Computed values

Task: estimate the r2SCAN+SOC result for Cs3Sc2AlSb3H3 in R3.
Answer: calculated band gap 1.73 eV

Q: What does DFT (PBEsol) give for HfMnIrRh in F-43m?
A: The volume per atom is 15.4 Å3/atom.

Q: What does RPA@r2SCAN give for Nb4C3N in Fmm2?
A: The ΔH_mix relative to NbN (P-6m2) and NbC (P-6m2) is -13.71 meV per atom.

Q: What does DFT (PBEsol) give for SrMg2In2 in I4/mmm?
A: The volume per atom is 27.7 Å3/atom.

Task: estimate the HSE06 hybrid DFT result for MgZn2In2Se6 in P1 (biaxial ε_∥ = -2%, (100) plane).
Answer: lowest optical phonon frequency at Γ (imaginary shown as negative) 46.08 1/cm

Task: estimate the r2SCAN meta-GGA result for GaAl2N3 in Imm2 (at 12 GPa) (remark: without LO-TO splitting).
Answer: highest optical phonon frequency at Γ 790 1/cm

Task: estimate the HSE06 hybrid DFT result for CsLiCu2Br4 in I222 (+1% [100] uniaxial strain, lateral dimensions fixed).
Answer: calculated band gap 3.71 eV

Task: estimate the MACE-MPA-0 (machine-learned potential) result for LaPd2Sn2 in C2/m.
Answer: polycrystalline shear modulus in the Voigt-Reuss-Hill approximation 12.35 GPa, VRH-averaged elastic modulus E 35.20 GPa, Poisson's ratio (Voigt–Reuss–Hill average) 0.425, longitudinal sound speed in the polycrystalline material 3.391 km s⁻¹, polycrystalline transverse sound velocity 1.222 km s⁻¹ and θ_D^el 144.0 K

Task: estimate the DFT-LDA result for CsOsF6 in R-3m.
Answer: enthalpy of formation -2.37 eV/atom

Task: estimate the DFT (PBEsol) result for InAlO3 in R3m.
Answer: effective mass of electrons 0.26 m_e

Q: What does HISS+SOC give for GeSi3 in P3m1?
A: The calculated band gap is 1.04 eV.

Q: What does DFT (PBEsol) give for MgCd2BiClI2 in Pm?
A: The polycrystalline shear modulus in the Voigt-Reuss-Hill approximation is 5.02 GPa, the VRH-averaged elastic modulus E is 13.55 GPa, the Poisson's ratio (Voigt–Reuss–Hill average) is 0.349, the longitudinal sound speed in the polycrystalline material is 2.157 km s⁻¹, the polycrystalline transverse sound velocity is 1.038 km s⁻¹ and the θ_D^el is 103.3 K.

Q: What does MS-PBEl give for Na2ScGaS4 in I-4?
A: The enthalpy of formation is -1.28 eV/atom.

Q: What does HSE06 hybrid DFT give for CdMg3S2Te2 in Pm?
A: The mass density is 3.682 g/cc, the average distance from each atom to its closest neighbor is 2.546 Å, the unit-cell edge length a is 7.462 Å, the b-axis lattice constant is 4.312 Å, the c-axis length is 7.499 Å and the β (conventional cell) is 109.4 deg.

Q: What does DFT (PBEsol) give for CuSbTe2 in Pnma?
A: The θ_D^el is 191.6 K.
When CuSbTe2 (phase not stated) is measured, the Debye temperature is 175 K.

Task: estimate the r2SCAN+D3(BJ)-ATM result for CuAlS2 in P63/mmc ([11-20] axis strained uniaxially by +2.4%).
Answer: energy relative to the unstrained structure 3.495 meV per atom and σ_uniaxial (tensile > 0) 2.493 GPa

Task: estimate the HSE06 hybrid DFT result for LaZnSn2Si in I4mm (constrained to the LaZnAl2Si lattice).
Answer: calculated band gap 0.00 eV

Task: estimate the HSE06 hybrid DFT result for Pb6SSe5 in C2/m (biaxial ε_∥ = -1%, (100) plane).
Answer: calculated band gap 0.63 eV

Task: estimate the optB88-vdW result for LaBiGa2O6 in Imm2 (on the lattice of LaBiAl2O6).
Answer: calculated band gap 2.74 eV

Task: estimate the DFT-LDA result for Li4SO3H4 in Pm (remark: doubtful: it includes the strain energy of another functional's geometry).
Answer: ΔH_mix relative to LiOH (Ama2) and LiSH (Ama2) 33.81 meV per atom

Task: estimate the r2SCAN meta-GGA result for LaGeN2F in Cmcm ([100] axis strained uniaxially by -0.8%).
Answer: lowest optical phonon frequency at Γ (imaginary shown as negative) 58.54 1/cm

Task: estimate the DFT-LDA result for CF5NS2 in P-1 (external pressure of 2 GPa).
Answer: calculated smallest direct gap 3.065 eV

Q: What does DFT (PBEsol) give for K3Br2Cl in Cmcm?
A: The volume per atom is 33.6 Å3/atom.

Task: estimate the r2SCAN meta-GGA result for Rb2TiF4Cl2 in C2/m.
Answer: b-axis lattice constant 6.170 Å, c-axis length 5.117 Å, mass density 3.183 g/cc, average distance from each atom to its closest neighbor 2.215 Å and β (conventional cell) 93.03 deg